## AgGaGeSe4 (I-4, #82)
r2SCAN+rVV10 results
square root of the per-axis mean-square displacement (MSD) of Ag at 298 K: 0.159 Å
square root of the per-axis mean-square displacement (MSD) of Ga at 298 K: 0.114 Å
square root of the per-axis mean-square displacement (MSD) of Ge at 298 K: 0.112 Å
square root of the per-axis mean-square displacement (MSD) of Se at 298 K: 0.120 Å

## Ag2ZnSnS4 (I-42m)
DFT (r2SCAN) results
rms deviation of tin atoms from their equilibrium positions along one axis at 0 K: 4.0 pm
rms deviation of tin atoms from their equilibrium positions along one axis at 300 K: 10.5 pm

## La2BiCuS5 (Pnma), holes
r2SCAN + SOC results
remark: The undoped crystal's own electrons and holes change the coefficient by 10 μV/K or more up to 10¹⁸ per cm³ at 900 K, and the second set's often at heavier doping and lower temperature too. Those values hang on the gap, and on giving electrons and holes the same relaxation time. r2SCAN usually makes a gap too narrow. HSE06 gives these bands a gap of 1.56 eV
max. power factor/τ (T = 300 K): 6.9 ×10¹⁰ W/(m K² s)
max. power factor/τ (T = 600 K): 13 ×10¹⁰ W/(m K² s)
max. power factor/τ (T = 900 K): 16 ×10¹⁰ W/(m K² s)

## SrCaMgSi2O7 (P21, #4)
DFT (r2SCAN) results
second-order elastic constant C46: 1.9 GPa

## Nd2O2(CN2) (P-3m1, #164), holes
r2SCAN + SOC results
Seebeck coefficient α for a doping density of 1e+18/cm³ at 300 K: 727 μV K⁻¹
Seebeck coefficient α for a doping density of 1e+19/cm³ at 300 K: 528 μV K⁻¹
Seebeck coefficient α for a doping density of 1e+20/cm³ at 300 K: 333 μV K⁻¹
Seebeck coefficient α for a doping density of 1e+21/cm³ at 300 K: 156 μV K⁻¹

## delafossite CuInO2 (R-3m, #166), conduction electrons
r2SCAN + SOC results
remark: The undoped crystal's own electrons and holes change the coefficient by 10 μV/K or more up to 10¹⁸ per cm³ at 600 K and up to 10¹⁹ at 900 K, and the second set's often at heavier doping and lower temperature too. Those values hang on the gap, and on giving electrons and holes the same relaxation time. r2SCAN usually makes a gap too narrow. HSE06 gives these bands a gap of 1.68 eV
max. power factor/τ (T = 300 K): 3.0 ×10¹⁰ W/(m K² s)
max. power factor/τ (T = 600 K): 8.4 ×10¹⁰ W/(m K² s)
max. power factor/τ (T = 900 K): 15 ×10¹⁰ W/(m K² s)

## LaCuOSe (P4/nmm, #129), conduction electrons
r2SCAN + SOC results
Seebeck coefficient α for a doping density of 1e+18/cm³ at 900 K: -613 μV K⁻¹
Seebeck coefficient α for a doping density of 1e+19/cm³ at 900 K: -416 μV K⁻¹
Seebeck coefficient α for a doping density of 1e+20/cm³ at 900 K: -226 μV K⁻¹
Seebeck coefficient α for a doping density of 1e+21/cm³ at 900 K: -107 μV K⁻¹

## Cs2AgBiCl6 double perovskite (Fm-3m), electrons
HSE06 + SOC results
max. power factor/τ (T = 300 K): 13 ×10¹⁰ W/(m K² s)
max. power factor/τ (T = 600 K): 25 ×10¹⁰ W/(m K² s)
max. power factor/τ (T = 900 K): 27 ×10¹⁰ W/(m K² s)